Calculations on Al2 Hg1 Te4 in I-4, No. 82 with r²SCAN yield a r²SCAN bandgap excluding SOC of 1.55 eV. With r²SCAN, we obtain for La1 Na1 O12 Sr2 Ti4 in P-42m, No. 111 a r²SCAN bandgap excluding SOC of 2.28 eV. Calculations on Cd1 Ga2 O6 Si1 in C2/c, No. 15 with r²SCAN yield a r²SCAN bandgap excluding SOC of 2.88 eV. Calculations on Ba3 Se2 Te1 in P-3m1, No. 164 with r²SCAN yield a r²SCAN bandgap excluding SOC of 2.02 eV. Calculations on Ca1 Ge1 Mg1 in P-62m, No. 189 with r²SCAN yield a r²SCAN bandgap excluding SOC of 0.09 eV. Calculations on Sc2TiO5 in Cmcm with r²SCAN yield a r²SCAN bandgap excluding SOC of 3.62 eV. With r²SCAN, we obtain for Y3AlO6 in R-3 a r²SCAN bandgap excluding SOC of 5.27 eV. With r²SCAN, we obtain for As2 Ga2 O1 Rb2 in C2/m, No. 12 a r²SCAN bandgap excluding SOC of 1.35 eV.